We ran ωB97M-V/SMD//B3LYP-D4 on the aqueous cleavage of the Si-N bond of Si(NH2)2-NH in the ring Si(NH2)2NH(SiH2NH)3 (a cluster model of silicon nitride) by water (3 further explicit waters, in pure water, associative path) (remark: this method missed its lab check) and found that its ΔG_RC relative to isolated reactants (T = 25 °C) is 13.9 kJ/mol, its ΔG of TS1 for Si-O bond formation at 25 °C with respect to the separate reactants is 85.1 kJ/mol, its Gibbs free energy at 25 °C of adduct intermediate Int1 referenced to the infinitely separated reactants is -6.8 kJ/mol, its ΔG of TS2 vs. separated reactants (H transfer, 25 °C) is 52.3 kJ/mol, its second-intermediate free energy referenced to the free reactants (adduct, 25 °C) is 45.0 kJ/mol and its Gibbs free energy change for forming the third intermediate (adduct) from the isolated reactants at 25 °C is 23.2 kJ/mol. We ran r2SCAN+rVV10 on the reaction Mg* + Cl* + Hdmae(g) → Mg(dmae)* + HCl(g) (dmae = 2-dimethylaminoethoxide) at a top Mg atom (originally bonded to 5 Cl) on MgCl2 surface with (10-14) orientation (periodic surface cell, 1.56 nm² in area) (remark: not checked against measurements) and found that its reaction energy of the ligand's uptake is -0.70 eV. When an ordered alloy formed by replacing 1 out of every 16 Ru atoms with Pt in ruthenium (space group P63/mmc) (Ru15Pt (P-6m2), uncharged cell, stretched in the [0001] direction with all other strains free to relax) is calculated with RPBE (remark: not checked against measurements; earlier instabilities weren't tested; the pure host has one before its peak), the ideal tensile strength (first maximum of the true stress) is 34.4 GPa, the engineering strain at the peak of the tensile stress–strain curve is 11.1 % and the relative change in theoretical tensile strength σ_th vs. the pure host is -13.7 %. We ran DFT (PBEsol) on the band of the bend of OH bonded to Si (mixed with the Si-O stretch of OH bonded to Si; motion of the slab's own bonds; one mode per cell) at the reacting site after the step O-Hf(C5H5)(NMe2)2* → O-HfH(C5H5)(NMe2)* + MeN=CH2 (earlier: HfCp(NMe2)3 binds at O-H and loses NMe2 as HNMe2) on α-cristobalite SiO2(101) with a single-silanol density of 4.9 nm⁻² (computational cell 1.6 nm² in area) (remark: not checked against measurements; the product may have lower forms; rough, from few k-points) and found that its in-plane infrared intensity I_x + I_y per cell is 58 km/mol.